NaGaSnP2(0001) surface (P63mc) by r2SCAN+rVV10 (remark: may be polar) => surface energy 0.98 J/m²
LaCrOS2 (Pnma) by Boltzmann equation in r2SCAN => share of the lattice thermal conductivity that is tunnelling between modes at 300 K by the Boltzmann equation in r2SCAN 2.00 %, mean width of the phonons, as a share of their frequency, at 300 K by the Boltzmann equation in r2SCAN 0.90 %
Hf2CN (I41/amd), spin-orbit: if heavy by the bands' velocities (r2SCAN, with PBEsol's spin-orbit correction) => plasma energy in r2SCAN, with any correction for spin-orbit coupling 6.27 eV
MnO2(100) surface (Pbcn) by r²SCAN => surface energy 1.46 J/m²
NaPaO3 (R-3c) by r2SCAN+rVV10 => formation energy -3.32 eV per atom
ZnSiSbAs (Cc), (11-1) surface by r²SCAN (remark: may be polar) => surface energy 0.76 J/m²
MgGe2F6 (Pmn21) by r²SCAN => electronic permittivity by r2SCAN 2.51
Sr3SbO (Pm-3m) by r2SCAN+rVV10, from the optical spectrum => plasma energy of the free electrons 3.57 eV
Ca4ThIr (I4/m) by r²SCAN => density 4.42 g/cm³, energy above competing phases 103 meV/atom, cohesive energy 3.83 eV/atom
V2O3F (Pmma) by r2SCAN+U (remark: the magnetic order is undecided) => net magnetic moment 0.50 μB per atom
ordered Hg0.5Cd0.5Te (R3m), temperature: 300, doping: 20 by r²SCAN => complexity factor with 10²⁰ holes per cm³ at 300 K 1.4, ratio of the best axis's peak power factor with holes at 300 K to the worst axis's at that doping 1.1, two-signed Seebeck coefficient at 300 K -36 μV/K
ZnMoN2 (P63mc) by r2SCAN+rVV10 => bulk modulus 262 GPa
NbMn2P12 (C2/c) by r²SCAN => formation energy -0.39 eV per atom
Ni2(AsO4)Cl (I41/amd) by r2SCAN+U => net magnetic moment 0.00 μB per atom
BaAl4Se7 (Pc) by HSEsol => net magnetic moment 0.00 μB per atom
Sn2SbSe (R-3m) by r²SCAN => root-mean-square Fermi velocity 7.59 10⁵ m/s, plasma frequency along a 6.23 eV, plasma frequency along b 6.23 eV, plasma frequency along c 5.98 eV
Tc3N (P-3m1), spin-orbit: if heavy by r²SCAN => logarithmic mean energy of the phonons that couple 24.1 meV, London penetration depth without defects in r2SCAN, with any correction for spin-orbit coupling 53 nm, coherence length without defects in r2SCAN, with any correction for spin-orbit coupling 52 nm, spread of the superconducting gap over the Fermi surface in r2SCAN, with any correction for spin-orbit coupling 45 %, product of λ and the phonons' mean square energy in r2SCAN, with any correction for spin-orbit coupling 642 meV²
GeWO4 (Pna21), start: r²SCAN by GW (G0W0 from r2SCAN) => computed band gap 2.68 eV
BaCuPH (P4/nmm) by r2SCAN+rVV10 => bulk modulus 59 GPa
Na3AgAu2Se3 (C2/m) by r2SCANh => electronic permittivity 4.69, lowest optical vibration at Γ 10 cm⁻¹, highest vibration at Γ, with the longitudinal shift 257 cm⁻¹
Li6Mg3CrGe2O12 (P1) by r2SCAN+U => largest longitudinal piezoelectric strain coefficient 15.1 pC/N, largest transverse coefficient e31,f of a clamped film 0.98 C/m², hydrostatic piezoelectric coefficient 2.8 pC/N, largest piezoelectric shear coefficient 18.4 pC/N
Ba3Lu2YInO9 (R3) by r²SCAN => net magnetic moment 0.00 μB per atom
AlHfTe (P4/nmm) by r2SCAN+D4 => bulk modulus 93 GPa
NaCuAl2Te4 (Pmn21) by DD-RSH-CAM with spin-orbit coupling => computed excess of the least direct gap over the band gap by DD-RSH-CAM 0.00 eV